Computed values

Task: estimate the r²SCAN+D3(BJ)-ATM+SOC result for a (100) slab of InGa2P3 in C2 (film thickness 11.8 Å) (remark: doubtful: it includes the strain energy of another functional's geometry).
Answer: surface energy 0.93 J m⁻²

Task: estimate the DFT-LDA result for Ag4CuAuN2Te8 in P-4.
Answer: E_form 0.30 eV/atom